Simulation summary

* layered hexagonal Zn<sub>0.67</sub>Mg<sub>0.33</sub>O, held flat, with Sc substituted on 4.17% of cation sites and 2.08% of cation sites left vacant for charge compensation, stress-free, one quasi-random Zn29Mg16Sc2O48 cell: HSE06 on r2SCAN+rVV10 geometries (remark: not checked against measurements) E<sub>VBM</sub> − E<sub>VBM</sub>(wurtzite), aligned at the anions -0.01 eV, conduction-band offset relative to the wurtzite phase, aligned at the anions 0.10 eV
* rock salt AlN with Li on 8.33% of the cation sites and Ti on 16.7% of the cation sites, stress-free, one quasi-random Al36Ti8Li4N48 cell: HSE06 on r2SCAN+rVV10 geometries (remark: not checked against measurements) E<sub>VBM</sub> − E<sub>VBM</sub>(wurtzite), aligned at the anions -0.45 eV, conduction-band offset relative to the wurtzite phase, aligned at the anions -0.57 eV
* rock salt AlN with In on 8.33% of the cation sites and Lu on 8.33% of the cation sites, stress-free, one quasi-random Al40In4Lu4N48 cell: HSE06 on r2SCAN+rVV10 geometries (remark: not checked against measurements) E<sub>VBM</sub> − E<sub>VBM</sub>(wurtzite), aligned at the anions 0.81 eV, conduction-band offset relative to the wurtzite phase, aligned at the anions 0.77 eV
* Ca/Hf co-doped rocksalt Al<sub>0.67</sub>Sc<sub>0.33</sub>N with 4.17% Ca and 4.17% Hf on the cation sites, stress-free, one quasi-random Al28Sc16Hf2Ca2N48 cell: HSE06 on r2SCAN+rVV10 geometries (remark: not checked against measurements) E<sub>VBM</sub> − E<sub>VBM</sub>(wurtzite), aligned at the anions 1.07 eV, conduction-band offset relative to the wurtzite phase, aligned at the anions -0.95 eV
* sphalerite-structure Al<sub>0.67</sub>Sc<sub>0.33</sub>N:(Mg,Ti) with 4.17 at.% Mg and 4.17 at.% Ti relative to all cations, stress-free, one quasi-random Al28Sc16Ti2Mg2N48 cell: HSE06 on r2SCAN+rVV10 geometries (remark: not checked against measurements) E<sub>VBM</sub> − E<sub>VBM</sub>(wurtzite), aligned at the anions 0.12 eV, conduction-band offset relative to the wurtzite phase, aligned at the anions -0.08 eV
* sphalerite-structure AlN:(Ca,Sn) with 25 at.% Ca and 25 at.% Sn relative to all cations, stress-free, one quasi-random Al24Ca12Sn12N48 cell: HSE06 on r2SCAN+rVV10 geometries (remark: not checked against measurements) E<sub>VBM</sub> − E<sub>VBM</sub>(wurtzite), aligned at the anions -0.05 eV, conduction-band offset relative to the wurtzite phase, aligned at the anions 0.01 eV
* layered hexagonal polymorph of Zn<sub>0.67</sub>Mg<sub>0.33</sub>O (kept unbuckled) with lithium on 8.33% of the metal sites and 4.17% of the oxygen sites vacant for charge balance, stress-free, one quasi-random Zn28Mg16Li4O46 cell: HSE06 on r2SCAN+rVV10 geometries (remark: not checked against measurements) E<sub>VBM</sub> − E<sub>VBM</sub>(wurtzite), aligned at the anions 0.37 eV, conduction-band offset relative to the wurtzite phase, aligned at the anions -0.18 eV
* rock salt GaN with Zn on 25% of the cation sites and Sn on 25% of the cation sites, stress-free, one quasi-random Ga24Zn12Sn12N48 cell: HSE06 on r2SCAN+rVV10 geometries (remark: not checked against measurements) E<sub>VBM</sub> − E<sub>VBM</sub>(wurtzite), aligned at the anions -0.49 eV, conduction-band offset relative to the wurtzite phase, aligned at the anions 0.30 eV
* zinc-doped zinc blende BeO, 4.17 at.% on the cation sublattice, stress-free, one quasi-random Be46Zn2O48 cell: HSE06 on r2SCAN+rVV10 geometries (remark: not checked against measurements) E<sub>VBM</sub> − E<sub>VBM</sub>(wurtzite), aligned at the anions -0.03 eV, conduction-band offset relative to the wurtzite phase, aligned at the anions -0.14 eV
* (Ca, Si) co-doped layered hexagonal Al<sub>0.75</sub>Sc<sub>0.25</sub>N with 2.08% Ca and 2.08% Si on the cation sites, layers held flat, stress-free, one quasi-random Al34Sc12SiCaN48 cell: HSE06 on r2SCAN+rVV10 geometries (remark: not checked against measurements) E<sub>VBM</sub> − E<sub>VBM</sub>(wurtzite), aligned at the anions 1.14 eV, conduction-band offset relative to the wurtzite phase, aligned at the anions -0.42 eV
* Mg/V co-doped rocksalt AlN with 25% Mg and 12.5% V on the cation sites, stress-free, one quasi-random Al30Mg12V6N48 cell: HSE06 on r2SCAN+rVV10 geometries (remark: not checked against measurements) E<sub>VBM</sub> − E<sub>VBM</sub>(wurtzite), aligned at the anions -0.18 eV, conduction-band offset relative to the wurtzite phase, aligned at the anions 0.08 eV
* zinc blende GaN with Li on 12.5% of the cation sites and Hf on 25% of the cation sites, stress-free, one quasi-random Ga30Hf12Li6N48 cell: HSE06 on r2SCAN+rVV10 geometries (remark: not checked against measurements) E<sub>VBM</sub> − E<sub>VBM</sub>(wurtzite), aligned at the anions 0.61 eV, conduction-band offset relative to the wurtzite phase, aligned at the anions -0.22 eV